DFT results

[r2SCAN+rVV10] MgCp2 adsorbed on bare CoSi2(111), ending in a Si-Co-Si trilayer, molecular adsorption, coverage 0.91 nm⁻² (remark: partly dissociated, with a bond stretched by over 18%): maximum adsorption-induced C–H bond length change = 0.098 angstrom, largest change in d(C–C) from the free to the adsorbed molecule = 0.052 angstrom
[r2SCAN+rVV10] Ta(NMe2)5 adsorbed on fluorinated monoclinic ZrO2(-111), with 18.0 F per nm², coverage 0.75 per nm², intact (remark: the surface is metastable, as it has a lower form; a bond of the surface opens): maximum adsorption-induced C–H bond length change = 0.017 angstrom
[r2SCAN+rVV10] AlMe2Cl on the clean, unpassivated RuAl(110) surface, molecular adsorption, coverage 1.00 nm⁻² (remark: at best metastable, as a reacted form is lower in r2SCAN+rVV10): maximum adsorption-induced C–H bond length change = 0.022 angstrom